PBE0-D3(BJ) on r²SCAN+rVV10 geometries gives one CO2 molecule in normal-density SiO2 continuous random network generated by bond switching (most favorable site in one cell, center to nearest glass atom 2.97 Å before insertion, shortest contact after insertion 2.98 Å for C–O) (remark: not checked against measurements; the glass is a bond-switching model) an energy of solution from the gas phase (negative if energetically favourable) of -0.46 eV.
RPBE//r²SCAN+rVV10 predicts that the reaction NH2* → NH* + H* (decomposition of an adsorbed fragment; the group's H moves to a surface C atom that is two bonds from its site) at two neighbouring atoms of a step's edge (C-NH2 and bare C) on otherwise H-covered 4H-SiC(0001) with bilayer steps (2.62 nm² cell) (remark: r2SCAN+rVV10 missed its lab check on barriers; the reference surface relaxed to a lower form) has an activation barrier of 1.07 eV and a backward reaction barrier of 1.42 eV.
r²SCAN+rVV10//rev-vdW-DF2 gives the reaction CH2C(CH)O* + O* → CH2C(C)O* + OH* on Rh(111) (remark: not checked against measurements; the slab's lower magnetic state isn't used) a reaction energy with each species adsorbed separately of 0.12 eV.
CCSD(T)//ωB97X-D3(BJ) gives the gas-phase dissociative electron attachment e⁻ + IrHF2 → IrHF + F⁻ (remark: not checked against measurements; a ground state's spin is unsure) a thermochemical onset at 0 K of 1.42 eV.
rev-vdW-DF2 predicts that the surface reaction chain-C6(ads) → CCCCC(ads) + C(ads) on the Si-terminated (111) surface of CoSi2 (chain-C6: a chain of bare carbon atoms) (remark: the surface itself rearranges) has a TS bond distance of the cleaving C–C bond of 2.06 Å, a magnitude of the imaginary vibrational wavenumber at the saddle point, slab kept rigid of 254 cm⁻¹, a net atomic Bader charges summed over the adsorbate in the transition state of -5.81 e and a ZPE difference between transition state and initial state of -0.06 eV.
LDA predicts that an antiparallel bilayer of WS2 on MoS2 sliding from AbA BaB to AbA CbC stacking (sites lettered from the bottom, anions in capitals, strained to a common lattice) (remark: not checked against measurements; the LDA lacks long-range dispersion) has an E_b per unit area between layers stacked AbA BaB of 12.91 meV/Å^2.
PBE0-D3(BJ)//ωB97X-D3(BJ) predicts that the LaClI⁻ + Cl dissociation channel of electron attachment to an isolated LaCl2I molecule (remark: not checked against measurements) has a thermochemical onset at 0 K of 4.02 eV.
PBE0-D3(BJ)//ωB97X-D3(BJ) gives the gas-phase dissociation SnCl2(OEt) → SnCl2 + OEt (remark: not checked against measurements; a structure keeps a stray imaginary mode) a ΔE_diss(0 K) of 1.24 eV.
scalar-relativistic r²SCAN predicts that the isolated neutral Mo–Bi diatomic system (lab energies for Bi on stationary Mo, classical scattering off the repulsive wall of the lowest electronic state found) (remark: not checked against measurements) has a S_n at 318 eV of 812 eV Å², a S_n at 953 eV of 1540 eV Å², a S_n at 3178 eV of 2910 eV Å² and a S_n at 9534 eV of 4860 eV Å².
HSE06 ΔSCF on r²SCAN geometries predicts that C on O's site next to N on O's site in HfZrO4 (space group Pc) (polar orthorhombic phase, Hf and Zr in alternate (001) planes, charge +1, on the O site with 2 Hf at 2.12 to 2.24 Å and 2 Zr at 2.15 to 2.26 Å and the O site with 2 Hf at 2.13 to 2.25 Å and 2 Zr at 2.13 to 2.26 Å, atom: C with 1 N at 1.32 Å, 2 Zr at 2.20 to 2.23 Å and 2 Hf at 2.52 to 2.88 Å, part of the defect) (remark: such values missed their lab check) has a C 1s BE shift referenced to the carbon-on-oxygen defect with charge -2 of 4.91 eV.
LAK on r²SCAN geometries gives an O atom (bonded to 2 In and 2 Zn at 1.95 to 2.28 Å) in low-density non-crystalline InGaZnO4 (mass density 5.53 g/cm³) (defect-free quenched configuration #8) (remark: such values missed their lab check; a learned potential made the glass) a C_Q (e²qQ/h) of ¹⁷O of 2.59 MHz.
B3LYP-D4/C-PCM gives the breaking of the Si-N bond by F⁻(aq) in silicon nitride modeled as the cluster Si(OH)3-N(SiH3)2 (3 added explicit waters, c(etchant) = 1 mol/L, along the associative path) (remark: this method missed its lab check; ωB97M-V's Si-N barriers are far below those from measured etch rates) a free energy difference at 25 °C between the two points that fix the ωB97M-V barrier (upper minus lower) of 93.6 kJ/mol.